Within r²SCAN, HfTiRh6 (space group P4/mmm) is found to have a ΔHf of -0.72 eV per atom.

Within r²SCAN, TiCoGe (space group Pnma) is found to have a ΔHf of -0.57 eV per atom.